formula, symmetry, case, method, frequency at 50% cumulative lattice thermal conductivity [1/cm], frequency at 90% cumulative lattice thermal conductivity [1/cm]
alpha-zinc phosphate, C2/c, 300 K, DFT (r2SCAN), 48, 116
VN, I41md, at 300 K, DFT (r2SCAN), 218, 385
UCr2O6, P-31m, 300 K, r2SCAN+U, 81, 230
Hf2ON2, I4/mmm, 600 K, DFT (r2SCAN), 62, 374
Au2SeS, Cm, 300 K, r2SCAN+rVV10, 42, 99
ErCrTeO6, P-31c, at 600 K, r2SCAN+U, 70, 251
PbCa3H2, Cmcm, 600 K, DFT (r2SCAN), 37, 207
Ba2Ni3F10, C2/m, at 300 K, r2SCAN+U, 41, 218
Ag6GeO8S, I4_1/amd, 300 K, DFT (r2SCAN), 36, 170
Eu3GaO6, Cmc21, at 600 K, DFT (r2SCAN), 51, 132
MoO2 (molybdenum dioxide), R3m, 600 K, r2SCAN+U+rVV10, 117, 279
BiAgO2, P2_1/m, 600 K, r2SCAN+rVV10, 36, 246
Tb3FeAlS7, P63, at 300 K, DFT (r2SCAN), 33, 146
Li3NbO4, Pmn21, at 600 K, DFT (r2SCAN), 74, 268
Sr6CdSnB6O18, R-3, 300 K, DFT (r2SCAN), 48, 122
NiVO3, P-1, at 600 K, r2SCAN+U, 87, 242
KLiPO3F·H2O, P2_1/c, 300 K, DFT (r2SCAN), 49, 147
FeNiTeO6, P4_2nm, 600 K, r2SCAN+U, 93, 221
ZnCoF6, R-3, at 600 K, r2SCAN+U, 61, 150
Ba3MgNb2O9 (barium magnesium niobate), P-3m1, 300 K, DFT (r2SCAN), 62, 264
Ga2NiSe4, P-3m1, 600 K, r2SCAN+rVV10, 58, 104
Cr2Se3 (chromium(III) selenide), P-31c, 600 K, DFT (r2SCAN), 57, 107
MgSb2F12 (magnesium hexafluoroantimonate), P-1, 300 K, r2SCAN+rVV10, 46, 225
Sn12SrRb10, I-43m, 300 K, DFT (r2SCAN), 15, 42